First-principles data

VAlSr<sub>2</sub>O<sub>6</sub> (Fm-3m, No. 225) | CHGNet 0.3.0 (machine-learned potential) | longitudinal speed of sound in a polycrystal: 7.072 km/s | transverse speed of sound in a polycrystal: 3.824 km/s | elastic Debye temperature: 565.7 K
InBiAu<sub>2</sub>O<sub>4</sub> (P-3m1, No. 164) | DFT-PBEsol (remark: doubtful: the gap is so narrow that the bands may be inverted) | electron effective mass: 0.43 m_e
4H-ZnSe, +2.4% biaxial strain parallel to (0001) | Stillinger-Weber (force field) | energy relative to the unstrained cell: 9.706 meV/atom | mean in-plane stress, positive in tension: 2.914 GPa
Cd10SSe9 (Cm), +4.5% shear strain between [010] and [100] | DFT-PBEsol | electron effective mass: 0.05 m_e
Zn<sub>3</sub>HgCdS<sub>5</sub> (R3m, No. 160) | DFT (LDA) | electron effective mass: 0.11 m_e
monoclinic InSe (C2/m) | DFT (LDA) | calculated smallest direct gap: 0.960 eV [measured: InSe (hexagonal layered): smallest direct gap = 1.4 eV]
GeBiSbTe4, sheet, +0.5% biaxial strain in its plane | PET-OMat-S (machine-learned potential) | energy relative to the unstrained cell: 0.281 meV/atom | mean in-plane stress, positive in tension: 0.379 N/m
Li<sub>3</sub>Ge (Fm-3m, No. 225) | DFT-PBEsol | elastic constant C44: 44.84 GPa | Poisson's ratio (Hill average): 0.212